[LAK on r2SCAN geometries] In-Ga-O in the amorphous phase (In:Ga at. ratio 1:5), Ga atom (bonded to 5 O; 3.71 Å from the defect) at an O vacancy holding two H (charge 0; as two H on metals; the missing O was bonded to 1 In and 2 Ga; nearest metals Ga at 2.0 Å, In at 2.0 Å, Ga at 2.4 Å, Ga at 3.0 Å and Ga at 3.2 Å) (remark: such values missed their lab check; a learned potential made the glass): quadrupole coupling C_Q of ⁷¹Ga = -22.9 MHz